compound, system, theory, remark, change in specific resistance relative to the clean grain boundary [fΩ m²], resistance–area product (RA) [fΩ m²], mean electron reflection probability for incidence from the (3 -4 0) grain [%], mean electron reflection probability for incidence from the (2 -11 10) grain [%], G/A (Landauer) [×10¹⁵ S/m²]
C at the asymmetric 52.2° grain boundary (3 -4 0)/(2 -11 10) (Σ75) in bcc Mo, "lowest arrangement found, 5.37 solute atoms per nm²", PBEsol + Landauer transport, the same calculation in r2SCAN missed its lab check on pure metals' clean boundaries, 0.206, 1.11, 57.8, 57.2, 0.5168